Calculated properties

gas-phase reaction Si(NMe2)3(O2CH) → SiH(NMe2)3 + CO2; transition-state theory on PBE0-D3(BJ) (remark: not checked against measurements); lg(k∞/s⁻¹) at T = 200 °C: -10.9; lg(k∞/s⁻¹) at T = 300 °C: -6.7; lg(k∞/s⁻¹) at T = 400 °C: -3.8
monoclinic HfO2 (P21/c), interstitial Cu, net spin 0 μB at charge +1 and 1 μB at charge 0; HISS + one-dimensional multiphonon theory with HSE06 coupling (remark: one charge is never the lowest (negative U); from an extrapolated curve; near or past the s-wave limit, so it only shows fast capture; such values missed their lab check badly, and real capture can be far faster); electron-capture cross section of the +1 charge state at 300 K, direct multiphonon process: 3e-13 cm²
α-aluminum oxide (R$\bar{3}$c), gallium substitutional on aluminum, charge -1, spin 1/2, about C3 symmetry, nucleus: Al with 6 O at 1.85 to 1.99 Å, 4.92 Å from the atom with the most spin, mean of 3 alike; DD-PBE0 on HSE06 geometries (remark: this charge is never the stable one); ²⁷Al quadrupolar coupling constant: 2.28 MHz; atomic spin population (Voronoi partitioning): 0.001 electrons
Al(Me-amd) adsorbed on Ru(0001), Me-amd: N,N'-dimethylacetamidinate; RPBE//rev-vdW-DF2 (remark: the same calculation in rev-vdW-DF2 missed its lab check); formation energy (reference phases: Al(s), CH$_{4}$(g), NH$_{3}$(g), H$_{2}$(g)): 4.34 eV
(001)-oriented o-ZrO$_{2}$ (Pca2_1) between two shorted LaNiO$_{3}$(001) electrodes terminated by NiO$_{2}$ planes, 8 cation planes thick, cubic perovskite LaNiO3 strained to fit the film, abrupt single-domain model, polarization counted from cubic fluorite; r²SCAN+rVV10 (remark: not checked against measurements; the electrode is strained by up to 5.7%; an electrode reconstructed; carriers spilled into the film in r2SCAN+rVV10, so barriers and fields reflect a pinned band edge, not the interface); normalized out-of-plane polarization P/P$_{bulk}$ in the middle of the film: 95 %
gas-phase dissociative ionization e⁻ + MgMe(NH2) → Mg(NH2)⁺ + CH3 + 2 e⁻; ωB97M-V//ωB97X-D3(BJ) (remark: not checked against measurements); reaction threshold energy from thermochemistry at 0 K: 9.85 eV
the second intermediate in the aqueous cleavage of the Si-N bond of SiF3-NHSi(OH)3 (a cluster model of silicon nitride) by HF, 3 further explicit waters, etchant at 1 mol/L, associative path; at this point: adduct; ωB97M-V/SMD//B3LYP-D4; WBI(Si–N_leaving): 0.47; intrinsic atomic orbital (IAO) charge on the Si center: 2.07 e; partial charge on the leaving nitrogen from intrinsic atomic orbital analysis: -0.98 e
the gas-phase dissociative electron attachment e⁻ + BuPO3H2 → CH3CH2CH2CH2PO2OH + H⁻, parent molecule: butylphosphonic acid; ωB97M-V//ωB97X-D3(BJ) (remark: not checked against measurements); reaction threshold energy from thermochemistry at 0 K: 4.09 eV
α-cristobalite SiO$_{2}$(101) surface with 4.9 single silanol groups per nm², O atom (in CH3Cl2HfO; bonded to C and Hf; accepting an H bond from O) of the adsorbed product of the step O-HfCl3* + MeOH → O-HfCl2(OMe)* + HCl (earlier: HfCl4 binds at O-H and loses Cl as HCl), adsorbate coverage of 0.61 per nm²; HSE06 ΔSCF on r²SCAN+rVV10 geometries (remark: its lab check passed, but had no case like this; the product may have lower forms); O 1s core-electron binding energy (CEBE) from the adsorbate-free substrate's vacuum level on a scale anchored to one measured line: 537.41 eV; O 1s binding energy shift relative to the substrate peak: -0.55 eV
thermal ALD of RhSi on Si-terminated MnP-type RhSi(011) (axes b < a < c) from [RhCl(PF3)2]2, then SiH3N(CH3)2, doses: 10 Pa for 2 s then 100 Pa for 10 s, with 5 s purges; a mean-field microkinetic model on rev-vdW-DF2 (worse than guessing on published processes) (remark: this model missed its lab check; growth from the precursor alone may be false; some by-products' volatility is assumed; saturation is unsure, as dense layers rebuild the surface; the precursor may go on decomposing, so the real window may end far lower; the film may be impure; the window has gaps; a dose's limit may be the assumed depth at some temperatures); lower limit of the ALD temperature window (scanned from 50 to 400 °C): 225 °C; upper bound of the ALD temperature window, 50–400 °C scan: 350 °C
aqueous half-reaction [Cu(C2H4NO2)(H2O)4]⁺ + e⁻ ⇌ [Cu(C2H4NO2)(H2O)] + 3 H2O, ligand, in any protonation state: glycinate; LC-ωPBE-D3(BJ)/SMD//B3LYP-D4 with no outer waters and a literature proton hydration energy (remark: the same calculation in ωB97M-V/SMD missed its lab check; the method's mean absolute error on like measurements is 0.44 V); standard reduction potential vs. SHE: 0.39 V
Br_Se defect in a free-standing 1T-ZrSe$_{2}$ monolayer; dielectric-dependent range-separated hybrid r²SCAN; preferred charge state when the Fermi level lies at the middle of the band gap: 1 e; most positive stable charge state: 1 e; most negative stable charge state: 0.00 e